Simulation summary

HfN (hafnium nitride) in #225, Ni dissolved, rich limits from the elemental reference phases or the onset of spontaneous vacancy formation, neglecting secondary compound phases | optB86b-vdW on r2SCAN geometries (remark: the same calculation in r2SCAN missed its lab check) | Hf-rich equilibrium activation enthalpy of diffusion via V_Hf, with its most stable site as the zero of energy: 5.94 eV | Hf-rich equilibrium activation enthalpy of diffusion via V_N, with its most stable site as the zero of energy: 3.03 eV | N-rich equilibrium activation enthalpy of diffusion via V_Hf, with its most stable site as the zero of energy: 2.87 eV | N-rich equilibrium activation enthalpy of diffusion via V_N, with its most stable site as the zero of energy: 6.59 eV